Calculated properties

When an H atom (neighbours In at 1.77 Å (which has 4 O); nearest O at 2.69 and 2.79 Å) at interstitial H (charge -1; as H on metal; nearest metals In at 1.8 Å, In at 2.9 Å, Zn at 3.3 Å, In at 3.4 Å and Zn at 3.5 Å) in a-InGaZnO₄ at a low density of 5.24 g/cm³ is calculated with LAK on r²SCAN geometries (remark: such values missed their lab check, which had only other elements; a learned potential made the glass; usually not the lowest form at this charge), the quadrupole coupling C_Q of ²H is 0.052 MHz and the field-gradient asymmetry η is 0.14.